Calculated properties

K2Sb2Se3S in P1 by HSE06 -> computed bandgap energy 1.8 eV
YbFe2Si2 in I4/mmm, no. 139 by r2SCAN -> Bader volume averaged over Yb sites 14.5 Å^3, Bader volume averaged over Fe sites 13.3 Å^3, Bader volume averaged over Si sites 17.7 Å^3
La3Ni3Ru in C2/m by r2SCAN -> enthalpy of formation -0.2 eV per atom
Fe in Fd-3m, no. 227 by r2SCAN -> Im ε_inter at ħω = 3 eV 16, Im ε_inter at ħω = 5 eV 5.4